At the r²SCAN level, Ba3In2Ga4 (space group P3m1) shows a net magnetization of 0.002 T and a spin polarization at EF of 0.0 %. At the HSE level, CsRbPdCl4 (space group Pmmm) shows a calculated E_gap of 3.28 eV. At the r²SCAN level, Li3Sm2TmSe6 (space group C2/m) shows an out-of-plane hole effective mass (⊥ ab) of 0.35 m_0, a hole effective mass along the b axis of 1.9 m_0 and a hole mass along the a-axis of 1.9 m_0. According to r2SCAN+rVV10, Cs2CoSe2 (space group Ibam) has a stiffness coefficient c11 of 33.8 GPa, a stiffness coefficient c12 of 15.2 GPa, a stiffness coefficient c13 of 13.4 GPa, a stiffness coefficient c22 of 41.7 GPa, a stiffness coefficient c23 of 9.4 GPa and a stiffness coefficient c33 of 55.0 GPa. At the r2SCAN+rVV10 level, CeYH2I4 (space group P-6m2) shows a mean Ce Bader volume of 19.8 Å^3, a mean Y Bader volume of 15.1 Å^3, a mean H Bader volume of 8.6 Å^3 and a mean I Bader volume of 42.5 Å^3. At the r2SCAN+rVV10 level, RaCm2Si2S8 (space group Cc) shows an E_f of -1.66 eV/atom. At the r²SCAN level, K4EuSi3O9 (space group Ama2) shows a europium electric field gradient (Vzz) of -10.3 ×10²¹ V/m², a Eu-site field-gradient asymmetry parameter of 0.29, a Eu quadrupolar coupling constant CQ (absolute value) of 225 MHz and a highest ν_NQR(Eu) of 66.5 MHz. At the r²SCAN level, Mg4Sn5 (space group I4/mmm) shows a product of resistivity and electron mean free path along the least favourable axis of 12.5 ×10⁻¹⁶ Ω m². At the r²SCAN level, YSc2InO (space group P4/mmm) shows a shear modulus μ of 55.9 GPa, a modulus of elasticity of 141 GPa, a Poisson coefficient of 0.26, a theoretical density of 5.43 g/cc, a modulus of hydrostatic compression of 97.5 GPa and a universal anisotropy of 0.34. According to r²SCAN, Ta3Rh4Cu (space group Pmma) has a per-atom electron population of the occupied Ta(5d) states of 3.9, an occupied Ta 5d band centre relative to EF of -2.96 eV, a per-atom electron population of the occupied Rh(4d) states of 8.3, an occupied Rh 4d band centre relative to EF of -3.14 eV, a per-atom electron population of the occupied Cu(3d) states of 9.7 and an occupied Cu 3d band centre relative to EF of -3.01 eV. According to r2SCAN+rVV10, Al2SeS2 (space group C2/m) has a B/G ratio of 1.70, a speed of sound (longitudinal) of 4.47 km s⁻¹, a transverse speed of sound of 2.57 km s⁻¹, a Debye-averaged speed of sound of 2.85 km s⁻¹, a TD of 306 K and a κ_min of 0.70 W m⁻¹ K⁻¹. According to r2SCAN+rVV10, KCaGeBr5 (space group C2/c) has a CBM effective mass of 1.50 m_0.